Compound & Case & Functional & Remark & Shortest bond length Rh-Rh [Å] & Longest bond length Rh-Rh [Å] & Bond length Rh-N (to the adsorbate) [Å] & Bond length Rh-Si (to the adsorbate) [Å] \\
\hline
clean Rh(111) & surface Rh atom (bonded to 9 Rh, and to N and Si of the adsorbate; 0.1 Å above the adsorbate-free surface's top heavy atom) beside reacted SiH2(NMe2)2 (split into C4H12N2Si (on Rh) and 2 × H (on Rh)), surface concentration Γ = 1.01 nm⁻² & r2SCAN+rVV10 & other products may be lower & 2.66 & 2.76 & 2.20 & 2.61 \\